First-principles data

a 5-layer stack of WSe2 in AbA BaB CbC BaB AbA stacking (atomic planes listed from the bottom, A/B/C for anions and a/b/c for cations) was studied in rev-vdW-DF2 (remark: not checked against measurements), where its atom-averaged electrostatic potential of layer 2 minus that of layer 1 (counting from the bottom) equals 10.8 mV, its atom-averaged electrostatic potential of layer 3 minus that of layer 2 (counting from the bottom) equals 51.3 mV, its atom-averaged electrostatic potential of layer 4 minus that of layer 3 (counting from the bottom) equals -51.3 mV and its atom-averaged electrostatic potential of layer 5 minus that of layer 4 (counting from the bottom) equals -10.8 mV.